Computed values

a free-standing (001) film of 6 cation layers cut from monoclinic (P21/c) ZrO2 (2×1 cell, bare, doped with 1 Ce for Zr per 54 Å² cell, dopants in the second cation layer) was studied in r2SCAN+rVV10 (remark: not checked against measurements), where its mean effective coordination number of Ce equals 6.7, its mean bond length of Ce equals 2.301 Å, its mean Bader charge of Ce equals 2.38 e and its mean change in the bond vectors far from the dopants equals 0.03 Å.